Calculated properties

TlMgTiCl6 (space group Cc, No. 9)
functional: r2SCAN+U+rVV10
EFG tensor eigenvalue Vzz for Tl: -5.18 ×10²¹ V/m²
EFG asymmetry parameter η at the Tl site: 0.11
EFG tensor eigenvalue Vzz for Mg: 0.106 ×10²¹ V/m²
EFG asymmetry parameter η at the Mg site: 0.79
magnitude of CQ(Mg): 0.511 MHz
highest ν_NQR(Mg): 0.140 MHz

PaGeMoO6 (space group P-31c, No. 163)
functional: r2SCAN+U
EFG tensor eigenvalue Vzz for Ge: 0.54 ×10²¹ V/m²
EFG asymmetry parameter η at the Ge site: 0.04
magnitude of CQ(Ge): 2.56 MHz
highest ν_NQR(Ge): 0.426 MHz
EFG tensor eigenvalue Vzz for Mo: 0.82 ×10²¹ V/m²
EFG asymmetry parameter η at the Mo site: 0.07